Crystal; Symmetry; Case; Theory; Remark; ρ(300 K) [uOhm cm]
HfV₂N₃; P6̄m2; -; DFT-PBEsol; -; 31.4
MgZrRhCu; F4̄3m; -; DFT-PBEsol; -; 33.3
Ta₅Mo; Cmmm; -; DFT-r2SCAN; -; 18.8
BaRhCu2; R-3m; -; DFT-PBEsol; -; 16.6
Pt₂CuAl₂; P3m1; -; DFT-PBEsol; -; 14.9
CaAgSi₃; I4mm; -; DFT-PBEsol; -; 23.6
BaSrMg4; Imm2; on the lattice of BaSrAl4; DFT-PBEsol; -; 54.2
HfTiSi; I4/mmm; -; DFT-PBEsol; -; 32.2
Ti₂WC₂Si; P6₃mc; -; DFT-PBEsol; -; 26.7
TaNbVW; F4̄3m; -; DFT-PBEsol; -; 12.0
VWCN; Pm; -; DFT-PBEsol; doubtful; 19.7
Ba₂AgCu; P4/mmm; -; DFT-PBEsol; -; 36.3
Ta₂WMo₃; Amm2; -; DFT-r2SCAN; -; 5.2
Sr2Rh3Zn; R-3m; -; DFT-r2SCAN; -; 56.8
SrCaSi4; P-3m1; -; DFT-PBEsol; -; 22.0
Ti₂WAu; Ama2; -; DFT-r2SCAN; -; 66.4